| Compound | Space group | Functional | Result |
|---|---|---|---|
| RbTlThBr₆ | #163 | r2SCAN+rVV10 shifted to the HSE06 gap | long-wavelength limit of the optical refractive index n∞ 1.82; optical dielectric constant 3.33; refractive index at 589 nm 1.87; long-wavelength birefringence 0.039; optical birefringence at 589 nm 0.043; Abbe number Vd 23 |
| NiCl₃ | #149 | r2SCAN+U+rVV10 shifted to the HSE06 gap | long-wavelength limit of the optical refractive index n∞ 2.47; optical dielectric constant 6.08; refractive index at 589 nm 3.14; long-wavelength birefringence 0.115; optical birefringence at 589 nm 0.071; photon energy at which the direct absorption coefficient reaches 1 μm⁻¹ 1.89 eV |